r²SCAN+SOC predicts that the ScRuSi(101̄0) surface [P6̄2m, #189] (17.8 Å film) has a workfunction of 4.0 eV. r²SCAN+SOC gives the Ta₂AuAl(110) surface [P4mm, #99] (8.0 Å film) a workfunction of 4.5 eV. BEEF-vdW gives the (11-20) surface of NbPtCu [P-6m2] (4.3 Å film) a workfunction of 5.0 eV. HSE06 predicts that the Sc₂PdZn₆(110) surface [C2/m, #12] (9.5 Å film) has a workfunction of 3.5 eV. PBEsol gives the LaPdSn₂(001) surface [Cmcm, #63] (6.9 Å film) a workfunction of 4.1 eV. r²SCAN+SOC gives the Sc₂Sb(101) surface [P4/nmm, #129] (7.3 Å film) a workfunction of 2.5 eV. PBEsol gives the Ta₂MoMn(110) surface [P4/mmm, #123] (4.4 Å film) a workfunction of 4.6 eV. r²SCAN+rVV10 gives the (10-10) surface of MnFeAs [P-62m] (21.4 Å film) a workfunction of 4.3 eV. HSE06 gives the MoCo₂Al(110) surface [Fm3̄m, #225] (6.2 Å film) (remark: doubtful) a workfunction of 4.6 eV. PBEsol gives the Y₅RhAu₄(110) surface [P4/mmm, #123] (9.9 Å film) a workfunction of 3.4 eV. TASK predicts that the (001) surface of NiHfAs2 [Pnma] (13.0 Å film) has a workfunction of 4.6 eV. AM05 gives a (100) film of LaZnGa₃ (about 9 Å thick) a workfunction of 3.8 eV. HSE06 predicts that the Ti₂NbC₂N(110) surface [I4mm, #107] (13.0 Å film) has a workfunction of 3.5 eV. PBEsol predicts that the (11-20) surface of SrPdP [P63/mmc] (6.1 Å film) has a workfunction of 3.4 eV. r2SCAN predicts that the Mn₃Co(110) surface [Fm3̄m, #225] (7.9 Å film) has a workfunction of 3.9 eV. LDA gives the (0001) surface of Co3Ga2Al2 [R-3m] (6.4 Å film) a workfunction of 4.9 eV.